Compound  System  Method  Remark  Mean electrostatic potential at layer 2's atoms minus layer 1's (from the bottom) [mV]  Mean electrostatic potential at layer 3's atoms minus layer 2's (from the bottom) [mV]  Mean electrostatic potential at layer 4's atoms minus layer 3's (from the bottom) [mV]
4-layer GaS slab stacked AbbA BaaB AccA CaaC from bottom to top  sites lettered from the bottom, anions in capitals  optB86b-vdW  not checked against measurements  7.1  -15.8  -7.3